Computed values

| formula | symmetry | system | functional | remark | result |
|---|---|---|---|---|---|
| cubic WPt12 | Im-3, #204 | (001) surface, film 3.7 angstroms in thickness | DFT-HSE06 | - | E_vac − EF 5.34 eV |
| tetragonal CuCr2Se4 | I41/amd, #141 | Bi on the Cu site, substitution level 1/4 | DFT-HSE06 | - | net spin magnetisation per cell 22.02 μB; maximum local spin moment 3.199 μB |
| trigonal Zn6S5Se | P31m, #157 | (10-10) surface, film 11.4 angstroms in thickness | DFT-r2SCAN | - | surface energy γ 0.49 J/m^2 |
| Pu2O2S | P-3m1 | neutral O vacancy, 30-atom cell | PBEsol+SOC | doubtful: the moment doesn't fit the electron count, so bands are partly filled on this k-mesh | net spin magnetisation per cell 57.48 μB; maximum local spin moment 4.749 μB; highest atom-resolved orbital moment mL in absolute value 2.082 μB |
| tetragonal Ba4SrZn5 | P4/mmm, #123 | (101) surface, film 11.6 angstroms in thickness | DFT-r2SCAN | - | average nearest-neighbor distance 3.282 Å; height difference between the highest and lowest nuclei in the film 10.91 Å; shortest interatomic distance d_min 2.654 Å |
| hexagonal La6ZnBi2 | P-62m, #189 | - | r2SCAN+D3(BJ) | - | E_f -0.64 eV per atom |
| Pb8S4SeTe3 | P-1 | neutral Pb vacancy (site 3 of 4), 32-atom cell | DFT-PBEsol | - | theoretical largest Eg near the Fermi energy 0.569 eV; theoretical E_gap (HOMO-LUMO) 0.000 eV |
| Hf6GaBi2 | P-62m | - | DFT-PBEsol | - | E_f -0.32 eV per atom |